Computed values

## C12H11BrO4 (P-1)
r2SCAN+rVV10 results
bulk modulus B_0: 14 GPa

## BaCoF4 (Cc)
r2SCAN+U results
bulk modulus B_0: 61 GPa

## S5Sc4Y (Immm)
r²SCAN results
bulk modulus B_0: 104 GPa

## ordered MnCoPdGa0.5Al0.5 (P-4m2)
r²SCAN results
bulk modulus B_0: 159 GPa